Simulation summary

formula  system  theory  remark  net areal density of Rh atoms added per cycle at 200 °C [atoms/nm²]  net areal density of Rh atoms added per cycle at 300 °C [atoms/nm²]  net areal density of Rh atoms added per cycle at 400 °C [atoms/nm²]
thermal ALD of Rh on Rh(111) from Rh(EtCp)(cod), then O3, then H2  doses: 10 Pa for 2 s then 100 Pa for 10 s then 100 Pa for 10 s, with 5 s purges, cod: 1,5-cyclooctadiene  a mean-field microkinetic model on rev-vdW-DF2 (worse than guessing on published processes)  this model missed its lab check; the model has no sink for the precursor's carbon, so any that stays limits growth; self-limited growth  1.4  1.3  1.2